Relaxed structures from a DFT study of the reaction Si-O + CH3OH → Si-OCH3 + H-O of one molecule with one Si-O bond in porous organosilicate glass (SiCOH) with two methyl groups to three Si (modelled as Si27C18O45H54)

They can include metastable forms, forms that only their symmetry keeps from distorting, and reference structures, such as a clean host or a free molecule. Many lattices were held, and may come from another functional. Learned potentials proposed many of the starting structures, and made any amorphous part.

A cell of the film with the gas or its products, at a minimum along the reaction's path (19 C, 58 H, 46 O and 27 Si atoms), relaxed in r2SCAN+rVV10:
150
Lattice="13.2797 -0.2623 0.3669 -0.2554 13.3476 0.0317 0.3638 0.0324 12.6453" pbc="T T T"
O 4.159 11.403 0.175
Si 6.602 3.271 0.34
O 10.097 1.567 0.452
O 3.353 0.446 0.586
O 8.187 3.363 0.615
O 4.176 6.509 0.631
Si 3.699 8.046 0.729
O 5.018 8.988 0.688
O 6.712 10.977 0.759
Si 11.956 4.686 0.943
Si 12.068 12.351 1.021
Si 7.439 12.367 1.102
O 11.654 8.349 1.163
Si 9.512 2.775 1.337
H 1.378 2.506 1.453
O 10.611 3.935 1.457
O 6.587 0.091 1.567
O 5.857 2.603 1.606
H 12.511 1.325 1.716
H 0.598 5.991 1.686
O 11.976 10.907 1.742
H 2.922 3.25 1.876
Si 3.034 0.83 2.13
O 2.884 8.228 2.099
O 0.527 9.376 2.072
C 12.351 0.365 2.217
C 2.209 2.469 2.164
Si 12.233 9.401 2.242
O 8.531 12.136 2.271
C 12.964 5.222 2.384
Si 5.945 1.251 2.493
H 11.389 0.419 2.737
O 9.148 2.236 2.808
O 4.455 0.861 2.95
O 1.905 13.014 2.876
H 13.144 0.21 2.952
H 13.258 4.367 3.001
H 12.392 5.917 3.007
Si 1.829 9.075 2.994
H 1.825 2.707 3.161
O 2.538 10.488 3.388
O 11.461 9.16 3.643
O 6.838 1.478 3.817
Si 8.56 12.011 3.901
Si 2.037 11.887 4.045
Si 8.433 1.649 4.143
H 6.875 10.239 4.124
H 0.964 7.141 4.237
H 6.128 11.835 4.159
O 9.843 11.131 4.311
O 9.031 0.169 4.466
C 1.384 8.117 4.5
C 6.991 11.259 4.506
O 0.535 11.653 4.615
H 8.805 8.199 4.845
H 11.698 -0.026 4.874
Si 10.638 9.829 4.873
H 2.265 7.95 5.127
H 0.64 8.66 5.092
H 4.22 12.401 5.055
H 8.234 3.761 5.339
C 3.181 12.398 5.393
C 8.68 2.786 5.555
C 9.501 8.582 5.598
H 6.952 11.224 5.599
H 3.205 0.058 5.717
H 9.745 2.939 5.753
C 12.101 -0.119 5.883
H 10.066 7.732 5.992
O 11.669 10.358 6.018
H 12.785 0.72 6.057
Si 12.7 11.614 6.139
H 3.09 11.708 6.238
H 8.918 9.008 6.42
H 8.219 2.398 6.468
H 11.269 -0.024 6.585
O 0.146 11.81 7.231
H 1.778 1.312 7.401
H 10.324 1.754 7.799
H 11.775 2.76 7.791
H 3.072 3.833 8.032
H 2.903 0.161 8.149
C 1.938 0.662 8.268
H 6.155 0.777 8.318
C 10.996 2.339 8.435
H 4.523 4.708 8.533
Si 0.307 12.802 8.511
H 7.005 2.307 8.621
H 0.407 4.712 8.595
C 3.49 4.474 8.814
H 2.925 5.411 8.819
H 10.401 3.155 8.857
H 1.175 8.997 8.931
O 12.429 -0.031 9.041
C 6.74 1.337 9.055
H 7.671 0.791 9.247
H 2.004 1.29 9.162
H 2.389 7.726 9.168
H 2.866 9.429 9.188
C 2.08 8.727 9.486
Si 11.696 1.241 9.728
O 0.581 11.869 9.812
O 8.422 4.201 9.887
H 12.277 4.943 9.914
H 9.82 5.677 9.881
H 0.589 5.86 9.938
C 13.342 4.697 9.972
H 6.344 5.925 9.983
H 5.037 7.127 10.147
H 11.531 7.726 10.116
H 5.363 9.768 10.277
O 4.381 2.303 10.386
H 6.404 11.202 10.394
H 8.087 3.509 10.477
Si 3.437 3.622 10.45
O 10.468 0.676 10.645
Si 5.804 1.557 10.616
C 9.374 4.987 10.601
O 12.783 1.989 10.685
C 5.822 6.586 10.685
H 7.077 9.594 10.693
O 1.926 3.157 10.82
Si 0.347 3.562 10.778
C 6.191 10.221 10.831
H 11.627 9.314 10.894
H 10.171 4.367 11.037
H 6.551 7.317 11.046
C 11.344 8.267 11.05
O 2.781 12.44 11.121
O 5.466 0.113 11.283
H 10.269 8.239 11.252
Si 1.789 8.805 11.303
Si 1.283 11.836 11.262
H 8.912 5.564 11.412
O 6.741 2.428 11.637
O 3.994 4.584 11.636
O 1.321 10.297 11.748
O 0.616 7.775 11.757
Si 5.164 5.613 12.102
O 3.159 8.426 12.076
Si 3.986 12.798 12.142
Si 10.297 0.268 12.196
Si 12.292 7.54 12.447
O 0.486 12.697 12.364
O 8.561 12.985 12.44
Si 5.782 10.418 12.616
O 13.165 3.692 12.651
O 11.846 5.995 12.691
O 11.155 12.535 12.661
O 6.395 4.784 12.766

A cell of the film with the gas or its products, at a minimum along the reaction's path (19 C, 58 H, 46 O and 27 Si atoms), relaxed in r2SCAN+rVV10:
150
Lattice="13.2797 -0.2623 0.3669 -0.2554 13.3476 0.0317 0.3638 0.0324 12.6453" pbc="T T T"
O 4.692 9.111 0.219
H 1.238 1.425 0.274
H 7.541 5.864 0.454
O 3.124 7.012 0.465
O 10.509 0.809 0.613
H 2.496 2.637 0.556
O 6.325 11.1 0.648
Si 3.214 8.612 0.652
O 6.218 2.764 0.849
H 5.157 4.207 0.899
Si 12.382 11.751 0.856
C 2.001 1.757 0.98
Si 12.155 4.352 1.026
O 4.67 5.041 0.997
Si 7.411 12.232 0.982
Si 9.829 2.17 1.137
O 6.887 0.276 1.22
O 10.871 3.377 1.237
Si 3.232 0.45 1.332
O 12.576 10.233 1.387
O 12.132 7.705 1.752
H 12.592 0.615 1.877
Si 6.06 1.499 1.878
H 1.504 2.077 1.902
O 4.515 1.155 2.065
H 0.578 5.597 2.101
O 2.966 9.028 2.181
O 8.263 11.826 2.29
C 12.334 12.928 2.253
O 2.445 12.661 2.395
Si 12.416 9.094 2.519
H -0.08 13.036 2.531
O 9.218 1.927 2.605
C 12.961 4.727 2.631
H 11.421 12.765 2.833
O 0.467 9.221 3.038
H 13.264 3.801 3.13
O 6.696 1.881 3.312
H 12.293 5.281 3.296
Si 2.026 9.248 3.486
O 11.148 9.393 3.479
Si 8.221 1.646 3.86
Si 8.269 11.894 3.92
Si 2.423 12.304 3.987
O 2.386 10.69 4.136
H 5.986 10.965 4.083
O 8.355 0.1 4.341
H 2.093 6.945 4.325
O 9.717 11.403 4.437
H 4.813 12.797 4.391
H 11.978 0.887 4.454
H 7.217 9.768 4.468
C 6.939 10.819 4.602
O 1.064 12.945 4.61
C 2.332 7.933 4.731
Si 10.863 10.312 4.791
H 4.031 0.747 4.94
H 8.502 3.821 4.943
C 3.865 13.007 4.892
H 3.382 7.926 5.04
O 12.23 11.123 5.087
C 8.586 2.776 5.255
C 12.117 0.606 5.501
H 9.601 2.611 5.63
H 1.717 8.097 5.621
H 6.775 10.995 5.669
Si 12.916 12.448 5.712
H 11.132 0.426 5.944
H 3.917 12.589 5.903
H 12.561 1.455 6.03
H 9.452 8.702 6.002
H 7.886 2.609 6.079
C 10.361 9.271 6.221
H 11.153 8.559 6.474
H 1.858 1.606 6.844
H 10.173 9.891 7.104
O 13.181 12.125 7.287
H 2.8 0.368 7.689
H 5.263 1.945 7.681
C 1.943 1.044 7.781
H 3.535 3.804 7.944
H 6.908 1.401 8.031
Si 0.423 0.062 8.12
H 6.494 3.116 8.203
C 6.121 2.097 8.343
H 2.704 5.262 8.491
O 12.369 0.731 8.623
H 2.143 1.741 8.597
H 10.786 3.278 8.553
H 4.461 5.141 8.641
H 9.524 2.044 8.687
C 3.526 4.577 8.719
H 1.74 7.938 8.876
H 13.374 4.412 8.966
C 10.316 2.563 9.236
H 3.246 8.681 9.43
O 0.292 12.575 9.527
C 2.396 8.067 9.744
Si 11.544 1.351 9.876
H 0.551 5.81 9.889
H 9.843 3.123 10.049
C 13.221 4.67 10.02
H 2.764 7.081 10.038
Si 5.692 1.778 10.102
O 5.154 0.261 10.245
H 12.174 4.958 10.154
H 6.854 8.995 10.186
Si 3.323 3.816 10.39
O 1.904 3.014 10.46
H 4.988 7.259 10.496
O 2.71 12.175 10.46
H 5.976 5.784 10.555
O 0.827 10.266 10.559
O 10.785 0.16 10.692
O 4.551 2.786 10.679
H 7.889 10.359 10.653
Si 1.142 11.847 10.674
Si 0.378 3.515 10.755
O 12.632 2.017 10.889
O 7.031 1.969 11.024
C 7.274 9.537 11.037
H 10.564 7.817 11.119
Si 1.473 8.88 11.111
C 5.517 6.569 11.16
O 5.008 11.193 11.225
Si 4.109 12.528 11.181
H 8.48 6.275 11.454
O 7.595 4.442 11.641
O 3.295 4.916 11.581
H 6.316 7.125 11.646
O 0.298 7.88 11.61
H 7.938 8.861 11.583
C 10.784 8.175 12.13
H 10.961 9.254 12.075
Si 5.975 10.252 12.123
O 0.704 12.395 12.133
Si 7.576 2.927 12.196
C 8.392 5.488 12.206
Si 10.33 12.989 12.236
O 0.295 3.909 12.324
Si 4.351 5.858 12.404
O 2.444 9.312 12.351
O 8.804 12.455 12.39
H 9.394 5.129 12.463
O 11.369 11.809 12.61
O 9.062 2.547 12.677
O 3.883 13.099 12.668
Si 12.238 7.311 12.847
H 9.899 8.01 12.755
O 11.969 5.709 12.892

A cell of the film after the reaction (19 C, 58 H, 46 O and 27 Si atoms), relaxed in r2SCAN+rVV10:
150
Lattice="13.2797 -0.2623 0.3669 -0.2554 13.3476 0.0317 0.3638 0.0324 12.6453" pbc="T T T"
O 2.963 7.105 0.105
C 7.829 5.654 0.324
H 1.714 1.498 0.387
Si 3.187 8.68 0.38
O 6.81 4.669 0.528
O 3.535 12.559 0.458
O 10.379 1.026 0.581
O 4.083 4.766 0.636
O 6.564 10.754 0.558
H 3.226 2.37 0.709
H 7.465 6.595 0.743
Si 11.998 4.625 0.818
H 8.755 5.364 0.829
H 5.015 4.81 0.913
O 10.68 3.676 0.986
Si 12.566 12.095 0.954
C 2.488 1.681 1.136
O 6.021 2.288 1.147
Si 9.702 2.407 1.057
Si 7.562 11.9 1.075
O 6.99 -0.12 1.449
O 12.825 10.61 1.546
O 11.921 8.133 1.561
Si 3.314 0.135 1.681
H 12.763 1.032 1.773
H 0.437 5.8 1.911
O 3.052 9.013 1.945
H 2.029 2.201 1.984
C 12.686 0.036 2.22
Si 6.125 1.039 2.17
C 12.817 4.931 2.431
O 8.375 11.365 2.369
O 4.657 0.52 2.544
Si 12.502 9.332 2.472
H 0.171 0.187 2.621
O 9.211 2.259 2.588
H 11.7 -0.034 2.688
O 2.165 12.56 2.696
O 0.553 9.061 2.836
H 13.119 3.991 2.905
H 12.159 5.474 3.116
Si 2.115 9.016 3.274
O 6.872 1.495 3.531
O 11.382 9.708 3.559
H 2.272 6.609 3.707
Si 8.475 1.55 3.854
Si 8.34 11.796 3.949
O 9.01 0.024 4.01
H 5.891 11.975 4.043
O 2.471 10.348 4.131
Si 2.065 11.92 4.191
C 2.451 7.521 4.285
H 3.494 7.511 4.616
C 6.665 11.489 4.645
O 0.499 12.05 4.594
H 11.356 -0.021 4.687
H 6.444 10.417 4.656
O 9.438 10.95 4.765
H 9.331 7.853 4.964
Si 10.661 9.908 4.992
H 1.815 7.494 5.175
H 4.204 12.489 5.228
H 3.344 0.502 5.293
H 8.467 3.557 5.254
C 8.779 2.516 5.38
C 3.162 12.762 5.402
H 9.841 2.504 5.645
C 11.816 0.057 5.671
H 12.399 0.984 5.7
C 10.039 8.314 5.659
H 6.582 11.862 5.671
H 10.865 7.613 5.816
O 11.708 10.571 6.044
Si 12.602 11.93 6.07
H 8.217 2.094 6.219
H 1.452 1.55 6.283
H 11.013 0.143 6.408
H 2.897 12.464 6.421
H 9.533 8.46 6.618
O 0.006 12.325 7.178
C 1.554 1.519 7.372
H 2.598 1.291 7.607
H 3.38 3.861 7.598
H 1.333 2.513 7.766
H 2.462 5.306 8.046
Si 0.407 0.279 8.115
H 5.371 1.299 8.071
H 6.391 2.743 8.201
H 9.353 1.685 8.37
C 3.275 4.643 8.357
H 4.198 5.234 8.359
H 10.314 3.163 8.464
O 12.209 0.687 8.637
H 7.022 1.162 8.693
C 6.13 1.796 8.684
H 1.568 8.333 8.678
H 12.893 4.633 8.753
C 9.934 2.318 9.046
H 3.134 8.922 9.252
C 2.231 8.377 9.549
H 0.221 6.022 9.619
O 0.643 13.152 9.607
Si 11.301 1.35 9.803
H 9.256 2.702 9.815
C 12.841 4.901 9.815
H 2.511 7.353 9.816
H 6.683 9.103 9.823
Si 2.964 3.934 10.033
H 11.819 5.228 10.034
O 1.518 3.189 10.106
H 5.129 6.979 10.217
Si 5.517 2.057 10.399
O 4.119 2.864 10.403
H 7.957 10.199 10.39
O 0.886 10.699 10.486
H 5.968 5.459 10.598
O 2.937 12.44 10.624
O 10.689 0.162 10.733
O 12.248 2.273 10.745
C 7.225 9.448 10.708
Si 1.331 12.239 10.731
Si 13.322 3.477 10.889
H 10.416 8.035 10.911
C 5.478 6.337 11.033
Si 1.394 9.223 10.953
O 5.28 0.645 11.149
O 2.934 5.121 11.145
H 7.78 8.603 11.121
O 6.635 2.911 11.238
O 5.271 11.399 11.204
Si 4.263 12.614 11.532
H 6.223 6.902 11.593
O 13.43 8.04 11.815
H 10.756 9.519 11.82
H 8.399 5.824 11.902
C 10.616 8.436 11.91
Si 6.087 10.2 11.937
Si 4.048 5.835 12.094
O 2.422 9.515 12.19
O 0.865 12.726 12.201
Si 10.361 13.088 12.316
O 13.374 3.889 12.457
H 9.733 8.266 12.534
O 5.034 9.12 12.53
O 8.949 12.331 12.536
O 8.807 2.696 12.705
Si 7.254 3.139 12.71
Si 12.098 7.663 12.674
O 11.551 12.077 12.717
O 11.892 6.048 12.751

A cell of the film after the gas was taken out (18 C, 54 H, 45 O and 27 Si atoms), relaxed in r2SCAN+rVV10:
144
Lattice="13.2797 -0.2623 0.3669 -0.2554 13.3476 0.0317 0.3638 0.0324 12.6453" pbc="T T T"
Si 6.653 3.285 0.302
O 10.123 1.549 0.422
O 3.365 0.481 0.521
O 8.248 3.391 0.531
O 4.186 6.51 0.613
O 4.997 8.997 0.649
Si 3.691 8.043 0.717
O 6.682 10.986 0.728
Si 11.986 4.646 1.006
Si 12.067 12.322 1.042
Si 7.417 12.366 1.09
O 11.641 8.323 1.186
Si 9.522 2.755 1.302
H 1.325 2.498 1.4
O 10.65 3.874 1.514
O 6.573 0.097 1.557
O 5.963 2.649 1.621
H 12.499 1.298 1.725
H 2.862 3.274 1.783
H 0.617 5.961 1.755
O 12.001 10.879 1.765
Si 3.03 0.862 2.063
C 2.171 2.482 2.093
O 2.908 8.222 2.107
O 0.535 9.327 2.07
C 12.344 0.34 2.232
Si 12.242 9.369 2.259
O 8.501 12.105 2.26
Si 5.955 1.278 2.477
C 12.979 5.198 2.451
H 11.38 0.392 2.749
O 9.079 2.186 2.742
O 1.922 13.027 2.804
O 4.442 0.936 2.89
H 13.136 0.195 2.97
Si 1.845 9.072 2.993
H 1.804 2.723 3.096
H 13.266 4.352 3.083
H 12.403 5.905 3.059
O 2.527 10.505 3.359
O 11.485 9.137 3.669
O 6.816 1.443 3.836
Si 8.555 11.982 3.887
Si 2.039 11.918 3.994
Si 8.42 1.617 4.111
H 6.894 10.194 4.165
H 6.129 11.783 4.165
H 1.006 7.156 4.281
O 9.851 11.113 4.281
O 9.029 0.144 4.442
C 1.423 8.139 4.521
C 7.001 11.224 4.521
O 0.535 11.715 4.574
H 11.672 0.013 4.872
H 8.83 8.2 4.912
Si 10.658 9.836 4.88
H 4.225 12.46 4.982
H 2.312 7.988 5.142
H 0.683 8.689 5.111
H 8.305 3.747 5.304
C 3.19 12.443 5.33
C 8.726 2.758 5.51
C 9.534 8.602 5.647
H 6.969 11.215 5.615
H 3.206 0.102 5.653
H 9.8 2.875 5.683
C 12.097 -0.072 5.872
H 12.78 0.771 6.028
O 11.688 10.404 6.006
H 10.109 7.764 6.054
Si 12.712 11.666 6.113
H 3.117 11.756 6.18
H 8.273 2.377 6.429
H 8.962 9.046 6.467
H 11.28 0.02 6.593
O 0.174 11.859 7.198
H 1.879 1.306 7.405
H 11.701 2.864 7.892
H 10.222 1.899 7.96
H 3.001 3.862 8.039
H 2.955 0.121 8.17
C 2.005 0.652 8.275
H 6.245 0.799 8.288
H 4.449 4.757 8.505
Si 0.332 12.839 8.487
H 7.05 2.341 8.628
C 10.962 2.426 8.569
H 0.343 4.691 8.656
C 3.432 4.501 8.817
H 2.85 5.425 8.853
H 1.16 8.955 8.919
O 12.475 0.056 8.971
C 6.795 1.362 9.048
H 10.444 3.239 9.088
H 2.078 1.278 9.169
H 2.38 7.692 9.173
H 2.849 9.398 9.178
H 7.731 0.836 9.265
C 2.065 8.695 9.479
Si 11.718 1.247 9.763
O 0.535 11.902 9.799
H 6.254 5.943 9.91
C 13.321 4.672 10.047
H 12.256 4.925 10.038
H 0.584 5.831 9.996
H 5.004 7.173 10.174
H 11.413 7.619 10.172
H 5.344 9.776 10.238
O 4.407 2.323 10.319
Si 3.442 3.621 10.441
H 6.386 11.208 10.358
O 10.512 0.59 10.642
Si 5.818 1.563 10.59
C 5.798 6.598 10.66
H 7.057 9.6 10.66
O 12.796 1.957 10.756
O 1.945 3.132 10.841
Si 0.366 3.532 10.838
C 6.171 10.227 10.795
H 11.51 9.226 10.912
H 6.568 7.298 10.996
C 11.252 8.178 11.099
O 2.75 12.446 11.088
O 5.446 0.102 11.204
Si 1.254 11.839 11.241
H 10.186 8.135 11.344
Si 1.759 8.794 11.294
O 4.009 4.574 11.627
O 6.714 2.401 11.654
O 0.578 7.774 11.744
O 1.297 10.295 11.709
Si 5.175 5.611 12.088
O 3.118 8.411 12.085
Si 3.971 12.809 12.087
Si 10.306 0.23 12.201
O 0.471 12.685 12.366
O 8.555 12.983 12.437
Si 12.263 7.499 12.476
Si 5.758 10.428 12.579
O 13.217 3.66 12.722
O 6.424 4.793 12.725
O 11.136 12.484 12.703
O 11.868 5.947 12.751
O 4.499 11.447 12.776

A cell of the film with the gas or its products, at a minimum along the reaction's path (19 C, 58 H, 46 O and 27 Si atoms), relaxed in r2SCAN+rVV10:
150
Lattice="13.2797 -0.2623 0.3669 -0.2554 13.3476 0.0317 0.3638 0.0324 12.6453" pbc="T T T"
Si 6.765 3.243 0.252
O 3.404 0.449 0.463
O 10.19 1.497 0.455
O 4.3 6.459 0.548
O 5.061 8.962 0.549
O 6.762 10.943 0.546
O 8.349 3.363 0.556
Si 3.773 7.983 0.625
Si 12.113 4.604 0.843
Si 12.144 12.26 0.923
Si 7.488 12.316 0.95
O 11.72 8.235 1.055
Si 9.641 2.745 1.308
O 6.636 0.033 1.43
H 1.433 2.475 1.355
H 0.889 5.819 1.359
O 6.027 2.59 1.536
O 10.803 3.851 1.471
O 12.036 10.798 1.608
H 12.621 1.213 1.67
C -0.053 5.475 1.803
H 2.946 3.231 1.858
O 0.606 9.287 1.935
Si 3.098 0.806 2.018
O 2.974 8.168 2.004
C 12.444 0.245 2.149
C 2.24 2.425 2.091
Si 12.307 9.3 2.119
O 8.564 12.032 2.123
Si 6.033 1.205 2.369
H 0.174 4.702 2.543
H 11.48 0.302 2.664
H 12.775 6.064 2.689
O 2.003 12.956 2.747
O 4.53 0.859 2.816
O 9.257 2.267 2.806
H 13.228 0.067 2.887
Si 1.895 9.005 2.882
H 1.815 2.618 3.082
O 2.582 10.424 3.285
O 11.557 9.059 3.532
O 6.932 1.356 3.7
Si 8.625 11.91 3.75
H 11.204 3.447 3.882
Si 2.104 11.838 3.927
H 6.914 10.17 4.031
H 6.196 11.782 4.04
Si 8.512 1.547 4.065
H 1.034 7.063 4.12
O 9.895 11.005 4.145
O 9.145 0.067 4.298
C 1.434 8.047 4.384
C 7.053 11.196 4.389
H 11.486 5.647 4.456
O 0.595 11.643 4.494
O 11.747 3.573 4.674
Si 10.721 9.743 4.746
H 11.69 -0.081 4.793
H 8.953 8.036 4.762
H 4.293 12.331 4.929
H 2.305 7.897 5.029
H 0.672 8.585 4.958
C 11.46 4.86 5.219
C 3.255 12.347 5.269
H 8.214 3.549 5.421
C 9.619 8.483 5.506
H 7.025 11.184 5.483
H 3.294 0.015 5.579
C 8.67 2.565 5.574
H 10.48 4.883 5.715
C 12.138 -0.16 5.783
H 9.722 2.701 5.835
H 12.816 0.693 5.908
O 11.736 10.316 5.881
H 12.232 5.072 5.962
H 10.215 7.679 5.95
Si 12.754 11.582 6.019
H 3.158 11.67 6.125
H 9.006 8.919 6.301
H 8.159 2.08 6.41
H 11.335 -0.06 6.519
O 0.197 11.757 7.113
H 1.795 1.27 7.283
H 11.847 2.639 7.639
H 10.297 1.826 7.863
H 3.174 3.804 7.94
H 2.941 0.114 7.991
C 1.98 0.613 8.141
H 6.374 0.678 8.271
C 11.112 2.333 8.39
H 4.613 4.707 8.419
Si 0.36 12.742 8.398
H 0.49 4.638 8.499
H 7.223 2.204 8.579
C 3.592 4.451 8.719
H 3.007 5.374 8.738
H 1.279 8.915 8.804
O 12.47 -0.111 8.947
H 10.692 3.231 8.853
H 2.069 1.233 9.038
C 6.934 1.245 9.02
H 2.488 7.641 9.056
H 2.969 9.344 9.074
H 7.853 0.699 9.262
C 2.179 8.644 9.367
Si 11.812 1.192 9.651
O 0.657 11.806 9.693
H 0.711 5.78 9.843
C 13.457 4.617 9.888
H 12.391 4.863 9.869
H 6.39 5.919 9.851
H 11.498 7.597 10.024
H 5.132 7.141 10.116
H 5.262 9.747 10.148
O 4.555 2.29 10.248
H 6.308 11.18 10.215
Si 3.581 3.583 10.349
Si 5.952 1.514 10.547
H 6.993 9.571 10.479
O 10.584 0.697 10.602
O 12.966 1.887 10.564
C 5.926 6.566 10.602
O 2.077 3.102 10.733
Si 0.492 3.475 10.679
C 6.117 10.198 10.662
H 11.606 9.191 10.79
H 6.69 7.267 10.95
C 11.34 8.142 10.96
O 2.846 12.423 11.003
Si 1.364 11.777 11.142
O 5.543 0.077 11.194
H 10.273 8.104 11.202
Si 1.861 8.729 11.181
O 4.131 4.54 11.542
O 6.87 2.366 11.588
O 0.658 7.723 11.603
O 1.439 10.236 11.617
Si 5.295 5.569 12.019
O 3.203 8.304 11.979
Si 4.04 12.786 12.036
Si 10.387 0.241 12.135
Si 12.342 7.437 12.329
O 0.553 12.61 12.255
O 8.639 12.972 12.324
O 13.266 3.573 12.546
Si 5.794 10.394 12.465
O 11.942 5.877 12.576
O 11.225 12.48 12.577
O 6.541 4.751 12.663
O 4.551 11.417 12.73

A cell of the film with the gas or its products, at a minimum along the reaction's path (19 C, 58 H, 46 O and 27 Si atoms), relaxed in r2SCAN+rVV10:
150
Lattice="13.2797 -0.2623 0.3669 -0.2554 13.3476 0.0317 0.3638 0.0324 12.6453" pbc="T T T"
Si 3.796 8.165 0.345
O 6.744 10.99 0.259
Si 6.49 3.117 0.412
O 5.889 4.613 0.414
O 4.23 6.613 0.439
O 10.76 12.492 0.389
O 10.253 1.714 0.459
O 3.299 0.214 0.62
O 11.968 5.964 0.633
O 8.068 3.144 0.68
C 1.408 5.814 0.941
Si 13.019 4.837 1.15
O 11.769 8.568 1.127
Si 7.38 12.207 1.09
H 1.443 2.454 1.266
Si 12.138 12.422 1.263
H 1.353 6.782 1.446
Si 9.335 2.563 1.496
H 2.093 5.168 1.492
O 5.779 2.282 1.598
H 3.037 3.076 1.715
O 6.181 13.077 1.747
H 12.562 1.431 1.836
O 3.246 8.653 1.772
C 2.234 2.394 2.019
O 0.708 9.293 2.049
O 12.209 11.004 2.047
Si 2.935 0.704 2.12
O 10.035 3.826 2.172
Si 12.424 9.434 2.32
O 8.327 11.61 2.254
C 12.404 0.499 2.387
H 10.996 3.854 2.385
Si 5.828 0.977 2.55
O 8.88 1.485 2.627
O 12.523 4.267 2.621
Si 2.123 9.133 2.836
H 11.418 0.571 2.86
O 1.716 13.002 2.929
O 4.315 0.676 2.993
H 1.827 2.742 2.973
H 13.162 0.406 3.163
O 2.586 10.567 3.43
H 12.351 6.172 3.499
O 11.7 9.03 3.71
C 12.515 5.123 3.773
H 1.881 6.89 3.836
O 6.666 1.217 3.916
H 0.185 5.289 3.94
Si 8.372 11.468 3.877
Si 8.291 1.145 4.104
H 6.853 9.557 4.131
H 5.96 11.078 4.132
Si 1.956 11.899 4.111
C 2 7.91 4.21
O 9.723 10.681 4.275
H 11.697 4.801 4.423
C 6.873 10.591 4.491
O 8.464 12.971 4.514
O 0.486 11.546 4.704
H 9.202 7.621 4.798
H 2.911 7.939 4.816
H 1.149 8.144 4.86
Si 10.713 9.553 4.893
H 11.18 13.037 4.888
H 8.64 3.338 5.131
H 4.129 12.413 5.12
C 8.867 2.302 5.403
C 3.089 12.461 5.448
H 9.949 2.212 5.542
C 9.778 8.126 5.58
H 6.836 10.574 5.585
H 3.147 0.144 5.72
H 12.573 0.613 5.858
C 11.668 13.078 5.864
H 10.462 7.394 6.021
O 11.603 10.236 6.074
Si 12.598 11.521 6.177
H 2.966 11.816 6.325
H 8.383 2.08 6.359
H 9.085 8.449 6.363
H 11.147 -0.139 6.592
H 1.794 1.235 7.35
O -0.002 11.805 7.294
H 2.878 4.149 7.995
H 2.843 0.065 8.176
C 1.904 0.618 8.249
H 10.039 1.962 8.23
H 11.435 3.045 8.202
H 6.32 0.767 8.275
H 4.327 5.037 8.482
Si 0.191 12.866 8.512
H 7.163 2.288 8.614
H 0.169 4.713 8.761
C 3.33 4.724 8.81
H 1.029 9.382 8.806
O 12.374 0.161 8.915
C 10.767 2.482 8.861
H 2.21 8.06 8.885
H 2.729 5.626 8.963
H 1.987 1.284 9.113
C 6.838 1.338 9.052
H 2.74 9.737 9.066
C 1.937 9.032 9.309
H 7.733 0.784 9.355
H 10.215 3.192 9.485
H 5.365 10.139 9.673
Si 11.667 1.248 9.886
H 6.498 11.482 9.914
O 0.327 12.022 9.897
H 7.065 9.809 10.044
O 4.405 2.436 10.074
H 6.623 5.518 10.074
H 0.447 5.837 10.104
H 5.52 6.908 10.101
C 13.207 4.656 10.176
H 12.133 4.853 10.242
Si 3.438 3.71 10.348
C 6.227 10.48 10.257
Si 5.757 1.641 10.505
H 10.976 6.946 10.606
C 6.179 6.286 10.717
O 10.595 0.466 10.826
O 12.826 1.91 10.828
O 1.97 3.164 10.784
Si 0.378 3.494 10.896
H 10.868 8.663 11.031
O 2.63 12.573 11.018
H 6.986 6.925 11.09
Si 1.682 8.943 11.133
O 5.315 0.231 11.175
Si 1.154 11.951 11.281
C 10.898 7.648 11.441
O 0.459 7.934 11.484
O 6.576 2.502 11.605
O 4.053 4.575 11.578
O 1.289 10.404 11.734
O 3.038 8.393 11.836
H 9.951 7.465 11.958
Si 3.899 12.792 12
Si 5.26 5.527 12.124
Si 5.841 10.482 12.057
Si 10.374 0.293 12.416
O 4.51 11.356 12.409
O 0.452 12.779 12.471
H 2.203 6.02 12.6
Si 12.304 7.484 12.61
O 5.509 8.984 12.576
O 8.594 13.163 12.714
O 13.319 3.572 12.821
